According to r²SCAN, AlN(0001) contacted by Tm has an areal energy density of the interface of 0.04 J/m2.
At the r²SCAN level, BAs(110) contacted by TaN shows an areal energy density of the interface of 1.02 J/m2.
According to r²SCAN, InAlAs₂(110) contacted by Yb has an areal energy density of the interface of -2.97 J/m2.
At the r²SCAN level, NbN on Si(111) shows an areal energy density of the interface of 0.88 J/m2.
According to r²SCAN, Yb3Ge5 on Ga2AsSb(001) has an areal energy density of the interface of 0.04 J/m2.
At the r²SCAN level, Si(100) contacted by PdSn₄ shows an areal energy density of the interface of 0.49 J/m2.
At the r²SCAN level, AlGaN₂(10-10) contacted by ZrIr₂ shows an areal energy density of the interface of 1.01 J/m2.
At the r²SCAN level, ZnO(000-1) contacted by ErAu₂ shows an areal energy density of the interface of -1.75 J/m2.
According to r²SCAN, H-terminated diamond(100) contacted by MgB₂ has an areal energy density of the interface of 1.86 J/m2.
According to r²SCAN, β-Ga₂O₃(001) contacted by VCo₂Ga has an areal energy density of the interface of 1.80 J/m2.
According to r²SCAN, H-terminated diamond(100) contacted by Os has an areal energy density of the interface of 3.85 J/m2.
According to r²SCAN, diamond(111) contacted by NbN has an areal energy density of the interface of 2.97 J/m2.
At the r²SCAN level, ScAg4 on H-terminated diamond(001) shows an areal energy density of the interface of 1.34 J/m2.
At the r²SCAN level, Pt on H-terminated diamond(001) shows an areal energy density of the interface of 1.94 J/m2.
According to r²SCAN, AlGaN₂(10-10) contacted by TiB₂ has an areal energy density of the interface of 1.73 J/m2.
According to r²SCAN, F-terminated diamond(100) contacted by Os has an areal energy density of the interface of -0.47 J/m2.
According to r²SCAN, TaN on InGaAs2(001) has an areal energy density of the interface of 0.86 J/m2.
According to r²SCAN, InAlP₂(001) contacted by Ni₂In has an areal energy density of the interface of 0.31 J/m2.
According to r²SCAN, InGaP₂(110) contacted by TaN has an areal energy density of the interface of 0.93 J/m2.
According to r²SCAN, AlSb(110) contacted by EuSi₂ has an areal energy density of the interface of 0.37 J/m2.
According to r²SCAN, AlN(10-10) contacted by Y₂C has an areal energy density of the interface of 1.08 J/m2.